First-principles data

According to PET-OMat-S+D3(BJ) (machine-learned potential), InGaS2 in P-6m2 (on the lattice of InGaSe2) (remark: without LO-TO splitting) has a highest-frequency Γ mode without LO–TO splitting of 297 cm^-1.

According to MACE-MPA-0+D3(BJ) (machine-learned potential), In3GaSe3S in P3m1 has an elastic constant C44 of 13.13 GPa.

At the DFT-PBE level, Cr8Co4P11As in Pm shows a ΔE_f of -0.52 eV atom⁻¹.

According to MACE-MPA-0 (machine-learned potential), Li2MnCoAs2 in P-4m2 (+1.6% uniaxial strain along [100]) has a volume per atom of 15.1 A^3/atom.

At the MS2 level, K3NaW2O6 in P-3 (remark: doubtful) shows an electron effective mass of 4.41 mₑ.

At the DFT-PBEsol level, CdInAlO4 in R3m (+0.8% biaxial strain in the (11-20) plane) shows a volume per atom of 12.4 A^3/atom.

According to DFT-PBEsol, LuBiAl2O6 in Fm-3m (at 9 GPa) has a volume per atom of 9.7 A^3/atom.

According to DFT-PBEsol, Sc2Te3 in C2/c (+3% biaxial strain in the (001) plane) has a minimum optical phonon frequency ω_min at the Γ point (imaginary modes negative) of 62.61 cm^-1.